DFT results

Nb5Al2C3 (space group R-3m)
functional: DFT-PBE
remark: doubtful: it includes the strain energy of another functional's geometry
enthalpy of formation: -0.58 eV atom⁻¹

Ba2TiSnO6 (space group Fm-3m, no. 225)
functional: DFT-PBE
enthalpy of formation: -2.64 eV atom⁻¹

HfTaNb2N4 (space group P3m1, no. 156)
functional: DFT (LDA)
remark: doubtful: it includes the strain energy of another functional's geometry
enthalpy of formation: -1.60 eV atom⁻¹

Cr4VN5 (space group R-3m, no. 166)
functional: TPSS
remark: doubtful: it includes the strain energy of another functional's geometry
enthalpy of formation: -0.54 eV atom⁻¹

MgSnO2 (space group P4mm, no. 99)
functional: DFT (LDA)
remark: doubtful: it includes the strain energy of another functional's geometry
enthalpy of formation: -1.81 eV atom⁻¹

TaNbC2 (space group P-3m1, no. 164)
functional: RPBE
remark: doubtful: it includes the strain energy of another functional's geometry
enthalpy of formation: -0.64 eV atom⁻¹

ZrTaSnSe6 (space group P3m1, no. 156)
functional: DFT (LDA)
remark: doubtful: it includes the strain energy of another functional's geometry
enthalpy of formation: -0.79 eV atom⁻¹

CaCu5 (space group P6/mmm, no. 191)
functional: DFT-PBEsol
enthalpy of formation: -0.10 eV atom⁻¹

Sn3Ge4Si3 (space group Cm, no. 8)
functional: DFT (LDA)
enthalpy of formation: 0.08 eV atom⁻¹

HfTa2CN2 (space group P3m1, no. 156)
functional: r2SCAN+rVV10
remark: doubtful: it includes the strain energy of another functional's geometry
enthalpy of formation: -1.24 eV atom⁻¹

Zr2HfCN2 (space group I4/mmm, no. 139)
functional: PET-OMat-S (machine-learned potential)
enthalpy of formation: -1.58 eV atom⁻¹

InSe (indium monoselenide) (space group Pnnm, no. 58), starting from orthorhombic Pnnm
functional: DFT-r2SCAN
remark: doubtful: it includes the strain energy of another functional's geometry
enthalpy of formation: -0.63 eV atom⁻¹
experiment: InSe (rhombohedral, R3m): formation enthalpy = -118 kJ/mol, or -0.6115 eV/atom (298 K)

Mg2HgS2Se (space group P3m1)
functional: DFT-PBEsol
enthalpy of formation: -0.96 eV atom⁻¹

PbSnC2 (space group P-4m2, no. 115)
functional: PET-OMAD-S (machine-learned potential)
enthalpy of formation: 1.13 eV atom⁻¹

GeBi2Sb2S7 (space group P-3m1, no. 164)
functional: DFT (LDA)
enthalpy of formation: -0.38 eV atom⁻¹

Ag2ClI (space group R-3m, no. 166)
functional: RPBE
enthalpy of formation: -0.31 eV atom⁻¹